[r²SCAN + one-dimensional multiphonon theory with HSE06 coupling] 4H-silicon carbide, C_i, total magnetization (μB): 0 for q = +2, 1 for q = +1 (remark: from an extrapolated curve; other routes probably dominate; such values missed their lab check badly, and real capture can be far faster): direct multiphonon capture cross-section at 300 K (electron capture at charge +2) = 3.7e-22 cm²